Simulation summary

According to GW (G0W0 from r2SCAN), MgO2V in No. 166 has a calculated Eg^dir of 3.00 eV, a calculated band gap with SOC of 2.76 eV, a Z(VBM) of 0.71 and a CBM quasiparticle weight Z of 0.81. At the DFT-r2SCAN level, CoPd2Pt2 in No. 139 shows a DOS at the Fermi level (SOC included) of 0.92 per eV per atom. According to r2SCAN+rVV10, Na2C6O4Br2·4H2O in No. 2 has a m* of holes at 20° from the c-axis of 0.90 m_e and a valence-band hole effective mass at an angle of 2° to a of 7.7 m_e. At the r2SCAN+rVV10 shifted to the HSE06 gap level, AsCuTe2 in No. 62 shows a RI at 589 nm (along a) of 4.49, a refractive index along the b axis at 589 nm of 3.98 and a nc(589 nm) of 4.45. According to DFT-r2SCAN, Ba2FN in No. 141 has a density-of-states mass of conduction electrons of 0.53 m_e, a NC (300 K) of 9.5e+18 per cm³, a spacing of the two lowest CBs of 0.75 eV, an effective mass of holes of 0.77 m_e, an effective hole mass for density of states calculations of 2.4 m_e and a hole effective density of states (Nv) at room temperature of 9.3e+19 per cm³. At the DFT-HSE06 level, C24H22Cl2CoN6O2 in No. 2 shows a calculated Eg^dir of 3.82 eV. According to DFT-r2SCAN, S6Sc5Y in No. 12 has a resistivity–mean free path product along the worst axis of 11.0 ×10⁻¹⁶ Ω m². According to r2SCAN+rVV10, Ag2MgSiTe4 in No. 121 has a me* of 0.19 m_e. At the r2SCAN+rVV10 level, Br4F2In2U in No. 12 shows an effective electron mass at 16° to the [10−1] direction of 19 m_e and an effective mass of electrons along the crystallographic b axis of 37 m_e. At the DFT-r2SCAN level, Au2Cu3Sr in No. 191 shows a C_abs/V of a small sphere in water (400–700 nm) of 28 μm²/μm³ and a C_abs/V of a small sphere in water (700–1350 nm) of 4.5 μm²/μm³. According to DFT-r2SCAN, O6Pb2SbTm in No. 12 has a volume per atom of 14.0 A^3/atom. At the r2SCAN+U+rVV10 level, AsBr8Co2Cs in No. 148 shows an unsigned quadrupole coupling constant (QCC) of Co of 10.3 MHz, a highest nuclear quadrupole resonance frequency of cobalt of 2.20 MHz, a Vzz at the As nucleus of 0.136 ×10²¹ V/m², a ηQ(As) of 0.00, an unsigned quadrupole coupling constant (QCC) of As of 1.02 MHz and a highest nuclear quadrupole resonance frequency of arsenic of 0.511 MHz. At the DFT-r2SCAN level, CaCrP2Rh in No. 119 shows a density of states at the Fermi energy of 0.40 per eV per atom. At the DFT-r2SCAN level, CaCu8Zn4 in No. 139 shows a colour parameter L* of 89, an a* coordinate in CIELAB color space of 2, a yellowness (b*) of 8 and a C*ab of 8. According to DFT-r2SCAN, Al2Ca in No. 74 has an enthalpy of formation of -0.33 eV per atom. Experimentally, Al2Ca (Fd-3m) has a formation enthalpy of -100 kJ/mol. At the r2SCAN+rVV10 shifted to the HSE06 gap level, AsPSr2Zn in No. 36 shows a calculated E_onset − Eg of 0.21 eV, a threshold energy for direct absorption of 10 per micrometer of 2.59 eV, a direct contribution to the absorption coefficient at 589 nm of 4.4 per μm and an ideal solar cell efficiency for a 0.5 μm thick absorber with direct absorption only of 25.6 %.